r2SCAN+rVV10 run on AgPbBiCl₆ [P-31c] finished: electron effective mass = 0.95 electron masses
r2SCAN run on Ag₆HgF₈ [R-3] finished: mean Bader basin volume (Ag) = 18.2 Å³, mean Bader basin volume (Hg) = 16.6 Å³, mean Bader basin volume (F) = 11.8 Å³
r2SCAN run on Ti₅Sn₃N [P6₃/mcm] finished: permittivity at 633 nm (ε1) = 2.9, permittivity at 633 nm (ε2) = 19
r2SCAN+rVV10 run on C₃H₄N₃ORbS₃ [P-1] finished: electrons per atom (filled shells, N 2p) = 3.6, band centre from the valence band top (filled shells, N 2p) = -5.94 eV, electrons per atom (filled shells, H 1s) = 0.4, band centre from the valence band top (filled shells, H 1s) = -8.03 eV, electrons per atom (filled shells, S 3p) = 4.4, band centre from the valence band top (filled shells, S 3p) = -1.59 eV
r2SCAN+rVV10 run on Sr₂IrSi [R3m] finished: nearest neighbours (Ir–Si) = 2.39 Å, nearest neighbours (Sr–Ir) = 3.22 Å, nearest neighbours (Sr–Si) = 3.22 Å
r2SCAN run on Sr₂AgAu₄Ge₃ [P-4m2] finished: unscreened plasma energy of free electrons = 4.45 eV, least unscreened plasma energy over polarisations = 3.72 eV, lowest plasmon = 12.22 eV, sunlight absorbed by an opaque piece = 40 %, daylight through a 10 nm film = 24 %, width of hyperbolic range = 0.00 eV
r2SCAN run on LaAsO₃ [P2₁/c] finished: field gradient Vzz (La) = -14.1 ×10²¹ V/m², field gradient's asymmetry (La) = 0.20, quadrupole coupling size (La) = 70.2 MHz, highest NQR line (La) = 15.0 MHz, field gradient Vzz (As) = -26.5 ×10²¹ V/m², field gradient's asymmetry (As) = 0.20
r2SCAN+U+rVV10 shifted to the HSE06 gap run on KMnTiCl₆ [C2/c] finished: calculated onset above band gap = 0.26 eV, onset of direct absorption at 10 per μm = 4.79 eV, direct absorption at 589 nm = 0.00 per μm, efficiency of an ideal solar cell 0.5 μm thick by direct absorption = 2.6 %
r2SCAN+rVV10 shifted to the HSE06 gap run on Cs₃KZn₂Cl₈ [P-3m1] finished: refractive index at long wavelengths = 1.62, electronic permittivity = 2.63, refractive index at 589 nm = 1.64, birefringence at long wavelengths = 0.030, birefringence at 589 nm = 0.032, Abbe number = 48
r2SCAN run on Cu₂Au₂Zn₇ [C2/m] finished: nearest neighbours (Cu–Zn) = 2.48 Å, nearest neighbours (Au–Zn) = 2.63 Å
r2SCAN run on LiOsO₄ [P2/c] finished: permittivity at 633 nm (ε1) = 4.9, permittivity at 633 nm (ε2) = 0.15
r2SCAN run on TiPt₅ [Cmmm] finished: absorption of a small sphere in water (400 to 700 nm) = 8.6 μm²/μm³, absorption of a small sphere in water (700 to 1350 nm) = 3.5 μm²/μm³
r2SCAN+U shifted to the HSE06 gap run on MnCrTi₃(PO₄)₆ [P1] finished: refractive index at long wavelengths = 1.93, electronic permittivity = 3.71, refractive index at 589 nm = 2.02, birefringence at long wavelengths = 0.125, birefringence at 589 nm = 0.186, onset of direct absorption at 1 per μm = 1.66 eV
r2SCAN run on ScCo₃Ge₂ [C2/m] finished: mean Bader basin volume (Sc) = 11.1 Å³, mean Bader basin volume (Co) = 13.0 Å³, mean Bader basin volume (Ge) = 16.9 Å³
r2SCAN+rVV10 run on TlAg2InSe4 [I-4] finished: mean Bader basin volume (Tl) = 26.6 Å³, mean Bader basin volume (Ag) = 24.0 Å³, mean Bader basin volume (In) = 21.5 Å³, mean Bader basin volume (Se) = 32.3 Å³
r2SCAN run on HfNbSn [I4/mmm] finished: interband ε2 (3 eV) = 15, interband ε2 (5 eV) = 9.4